compound & space group & theory & remark & result \\
\hline
AlC$_{2}$PZr$_{4}$ & #187 & r²SCAN & - & mean imaginary part of the interband dielectric function from 800 to 2500 nm 17 \\
InHfIrO6 & P42nm & r²SCAN & - & mean combined spin moment of each Ir atom and the polarization it induces 2 Bohr magnetons \\
orthorhombic perovskite lutetium cobalt oxide & - & r2SCAN+U & - & K/μ 1.97; longitudinal elastic wave velocity (v$_{l}$) 6.40 km s⁻¹; v$_{t}$ 3.52 km s⁻¹; average speed of sound 3.92 km s⁻¹; Debye characteristic temperature 543 K; minimum lattice thermal conductivity 1.6 W/mK \\
GeInSe$_{5}$Sr$_{2}$ & #36 & r2SCAN+rVV10 & - & magnitude of e²qQ/h at the Ge site 29.0 MHz; Ge NQR frequency ν$_{NQR}$ (highest line) 4.74 MHz \\
ClOPaSe & #160 & r2SCAN+rVV10 & - & E(VB) − E(VB−1) 0.00 eV \\
IrMnZr$_{2}$ & #123 & r²SCAN & - & DOS at E$_{F}$ 0.84 per eV per atom \\
C8H14CuN4O8 & P21/c & r2SCAN+rVV10 & - & μ_0M_s 0.037 T \\
Cu$_{3}$La$_{7}$O$_{16}$SrZn & #1 & HSE & - & calculated VBM–CBM gap 0.42 eV \\
thiospinel CoRh$_{2}$S$_{4}$ & - & r²SCAN & - & per-atom electron population of the occupied Co(3d) states 7.5; occupied Co 3d band center relative to the valence band maximum -2.57 eV; per-atom electron population of the occupied Rh(4d) states 7.8; occupied Rh 4d band center relative to the valence band maximum -2.81 eV; per-atom electron population of the occupied S(3p) states 4.5; occupied S 3p band center relative to the valence band maximum -4.04 eV \\
NiGa5 & I4/mcm & r²SCAN & - & reflectance at 450 nm 72 %; reflectance at 550 nm 73 %; reflectance at 633 nm 73 %; reflectance at 650 nm 72 % \\
NaO$_{10}$V$_{4}$ & #2 & r2SCAN+U & - & hole effective mass m$_{h}$* at 2° from [100] 12 m_0; effective hole mass at 10 degrees from the direction perpendicular to the a–c plane 28 m_0 \\
Cu$_{2}$F$_{8}$NaTl & #97 & HSE & - & largest sphere-integrated Cu moment magnitude 0.81 Bohr magnetons \\
BaSc2Bi2 & I4/mmm & r2SCAN+rVV10 & - & wavelength of the dip in reflectivity 500 nm; reflectivity at the dip 32 % \\
BiK$_{4}$Na$_{2}$P & #187 & r2SCAN+rVV10 & - & energy above the convex hull 22 meV/atom; cohesive energy 1.96 eV atom⁻¹; density ρ 2.69 g/cc; energy of formation including the spin-orbit interaction -0.447 eV atom⁻¹ \\
N$_{7}$RaSi$_{4}$Yb & #186 & r²SCAN & - & enthalpy of formation -1.36 eV atom⁻¹ \\
C$_{14}$H$_{6}$F$_{8}$Si & #15 & HSE & - & calculated E$_{g}$ (direct) 3.73 eV; calculated band gap including spin-orbit coupling 3.73 eV \\
Ti4CrIn3 & P4/mmm & r²SCAN & - & stiffness matrix element C$_{11}$ 193 GPa; stiffness matrix element C$_{12}$ 60.6 GPa; stiffness matrix element C$_{13}$ 93.2 GPa; stiffness matrix element C$_{33}$ 125 GPa; stiffness matrix element C$_{44}$ 78.7 GPa; stiffness matrix element C$_{66}$ 56.9 GPa \\
AuNpO$_{8}$Te$_{2}$ & #12 & HSE & - & calculated VBM–CBM gap 1.53 eV \\
AgCu$_{2}$F$_{8}$In & #82 & r²SCAN & - & density ρ 5.55 g/cc \\
SrP5 & P21/m & r²SCAN & - & Sr 4d contribution to N(E$_{F}$) in states per eV per Sr atom 0.19; P 3p contribution to N(E$_{F}$) in states per eV per P atom 0.37 \\
BiInPd & #63 & r2SCAN+rVV10 & - & per-atom electron population of the occupied Bi(6s) states 1.8; mean energy of the filled bismuth 6s states measured from the Fermi level -10.68 eV; per-atom electron population of the occupied Bi(6p) states 3.1; mean energy of the filled bismuth 6p states measured from the Fermi level -2.72 eV \\
V6Au & R-3 & r²SCAN & - & volume-specific absorption cross-section σ$_{abs}$/V of a small sphere in H₂O (400–700 nm) 10 μm²/μm³; volume-specific absorption cross-section σ$_{abs}$/V of a small sphere in H₂O (700–1350 nm) 3.4 μm²/μm³ \\
Ti$_{4}$O$_{7}$ (tetratitanium heptaoxide) & #12 & r2SCAN+U & - & effective mass of holes at an angle of 10° to [101] 3.3 m_0; hole eff. mass (b direction) 12 m_0; effective mass of holes at an angle of 2° to [10−1] 32 m_0 \\
LaMg$_{5}$Ni & #63 & r²SCAN & - & magnitude of e²qQ/h at the Ni site 26.1 MHz; Ni NQR frequency ν$_{NQR}$ (highest line) 13.2 MHz \\
TaNi6Zn & P4/mmm & r²SCAN & - & DOS at E$_{F}$ 0.52 per eV per atom \\
AuOZr$_{2}$ & #63 & r²SCAN & - & resistivity × MFP, worst axis 26.4 ×10⁻¹⁶ Ω m² \\
CaB$_{12}$H$_{12}$ (calcium closo-dodecaborate) & #15 & r²SCAN & elastically unstable & density ρ 1.31 g/cc \\
CaNiO$_{4}$Y & #107 & r2SCAN+U & - & Ni–O nearest-neighbor distance 1.86 angstrom; Y–O nearest-neighbor distance 2.18 angstrom; Ca–O nearest-neighbor distance 2.24 angstrom \\
CsF$_{7}$Pb$_{2}$Rb$_{2}$ & #12 & r2SCAN shifted to the HSE06 gap & - & E$_{onset}$ (direct absorption, α = 1/μm) 4.74 eV; calculated absorption onset energy minus bandgap 0.18 eV; E$_{onset}$ (direct absorption, α = 10/μm) 5.17 eV; direct absorption coefficient at 589 nm 0.00 per μm; maximum theoretical PV efficiency for a 0.5-micrometer-thick absorber (direct absorption only) 0.0 % \\
O$_{4}$PoSe & #46 & r²SCAN & - & energy above the convex hull 0.0 meV/atom; cohesive energy 3.64 eV atom⁻¹; density ρ 6.23 g/cc; energy of formation including the spin-orbit interaction -0.847 eV atom⁻¹ \\
Er$_{11}$In$_{6}$Si$_{4}$ & #139 & r²SCAN & - & per-atom electron population of the occupied Er(5d) states 2.0; mean energy of the filled erbium 5d states measured from the Fermi level -1.92 eV; per-atom electron population of the occupied In(5s) states 1.1; mean energy of the filled indium 5s states measured from the Fermi level -5.63 eV; per-atom electron population of the occupied In(5p) states 2.4; mean energy of the filled indium 5p states measured from the Fermi level -2.08 eV \\
AlPdSr & #129 & r²SCAN & - & magnitude of e²qQ/h at the Al site 1.92 MHz; Al NQR frequency ν$_{NQR}$ (highest line) 0.576 MHz \\